When Te on O's site in bixbyite In2O3 in Ia-3 (net spin 1 μB at charge +3 and 0 μB at charge +2, in a metastable form at charge +3) is calculated with r2SCAN meta-GGA (remark: it has rearranged away from the named sites; one charge is never the lowest (negative U); this method missed its lab check), the (3+/2+) triple donor level above the valence band is 0.19 eV and the (3+/2+) triple donor level below the conduction band is 1.48 eV. When 1T-SnSe₂ (monolayer, free-standing), defect: Pd adatom is calculated with r²SCAN+rVV10 (remark: depends on the cell's size; the adatom has sunk in, nearly as a split interstitial; such values missed their lab check), the (2+/+) double donor level above the valence band is -0.52 eV, the (2+/+) double donor level below the conduction band is 1.63 eV and the position of the +2/+1 defect transition level relative to E_vac is -6.86 eV. When a substitutional Na impurity at the Ge site in ordered GeSe₀.₇₅S₀.₂₅ in P1̄, #2 (ordered alloy, 2i site coordinated by 1 S and 2 Se, mean distance 2.53 Å) is calculated with r²SCAN+rVV10 with HSE06 band edges + a hydrogenic model with r²SCAN's band mass (remark: this method missed its lab check), the (0/−) acceptor level above the valence band is 0.04 eV and the (0/−) acceptor level below the conduction band is 1.41 eV. When a substitutional F impurity at the As site in ordered Ga₀.₈₇₅Al₀.₁₂₅As in F4̄3m, #216 (ordered-alloy host, Wyckoff position 16e, coordinated by 1 Al and 3 Ga (mean bond length 2.45 Å)) is calculated with r²SCAN with HSE06 band edges (remark: spin-orbit coupling matters here, and is left out), the (2+/0) transition level above the valence band is 0.56 eV and the (2+/0) transition level below the conduction band is 0.92 eV. When a Si-on-C antisite defect next to O at an interstitial site in 4H-CSi (C k-site, spin moment 0 μB at q = +2, 1 μB at q = +1, not the ground-state structure at q = +2 but a metastable one) is calculated with DD-r²SCAN (remark: one charge is never the lowest (negative U)), the (2+/+) double donor level above the valence band is 1.51 eV and the (2+/+) double donor level below the conduction band is 1.99 eV. When Ti substitutional at the W site of freestanding single-layer 2H-WTe₂ is calculated with dielectric-dependent range-separated hybrid r²SCAN (remark: such values missed their lab check), the (+/0) donor level above the valence band is 0.16 eV, the (+/0) donor level below the conduction band is 1.74 eV, the position of the +1/0 defect transition level relative to E_vac is -5.04 eV, the (0/−) acceptor level above the valence band is 0.80 eV, the (0/−) acceptor level below the conduction band is 1.10 eV and the position of the 0/-1 defect transition level relative to E_vac is -4.40 eV. When a substitutional La impurity at the Hf site next to an O vacancy defect in polar orthorhombic HfO₂ in Pca2₁, #29 (minimum-energy configuration at every charge state) is calculated with HSE06 hybrid DFT (remark: not checked against measurements), the (0/−) acceptor level above the valence band is 4.61 eV, the dε(0/-1)/dP, referenced to the VBM is 7 meV/GPa and the pressure coefficient of EC − ε(0/-1) is 2 meV/GPa. We ran DD-RSH-CAM on Pd at an interstitial site in rhombohedral BaO₃Ti (remark: a lower state may be missing; less sure for a partly filled d or f shell; a charge may not be stable; this method missed its lab check) and found that its (2+/+) double donor level above the valence band is 3.54 eV, its (2+/+) double donor level below the conduction band is 1.65 eV, its (+/0) donor level above the valence band is 3.66 eV and its (+/0) donor level below the conduction band is 1.53 eV. When Fe on Ti's site in anatase TiO2 in I41/amd (net spin 4 μB at charge +2 and 3 μB at charge +1) is calculated with DD-r²SCAN (remark: the same atoms are lower as another defect; the spin is unsure; the host itself traps this carrier about as well), the (2+/+) double donor level above the valence band is 0.93 eV and the (2+/+) double donor level below the conduction band is 3.04 eV.